Simulation summary

ClLuMoO4 (P-1), (001) biaxial strain, ε = -1% by GGA-PBEsol (remark: without LO-TO splitting) => ω_max(Γ) 961 cm⁻¹
BGa2P3 (P3m1) by WC+SOC => mh* (harmonic average over directions) 0.238 mₑ
Al2S2Se (I41md) by r2SCAN+D4 (remark: doubtful: it includes the strain energy of another functional's geometry) => E_f -1.20 eV per atom
AlAsGaInSb2 (Cc) by HSE => E_f -0.32 eV per atom